{"formula": "triclinic BrO6P2Pm", "sg": "P-1", "xc": "r²SCAN+rVV10", "density ρ [g/cm3]": 3.49, "ΔE vs. competing phases [meV/atom]": 45}
{"formula": "rhombohedral AuIrO4", "sg": "R-3m", "xc": "DFT (r2SCAN)", "remark": "the magnetic order is undecided", "largest atomic magnetic moment [Bohr magnetons]": 0.28, "volume magnetization μ0M [T]": 0.10, "magnitude of the spin polarization at the Fermi level [%]": 11, "magnetic energy difference ΔE = E_other − EFM (lowest-energy other order) [meV per magnetic atom]": 0.0}
{"formula": "TiNb", "sg": "P-3c1", "xc": "DFT (r2SCAN)", "net magnetization [μB/atom]": 0.0}
{"formula": "cubic Ni6O8Ti", "sg": "Fm-3m", "xc": "r²SCAN+U", "E_f [eV/atom]": -1.6}